DFT results

formula	space group	theory	remark	magnetic moment [μB/atom]
orthoferrite YFeO3	-	vdW-DF3-opt2	in its own antiferromagnetic order	0.00
orthorhombic cobalt boride (CoB)	Pnma	rVV10	-	0.00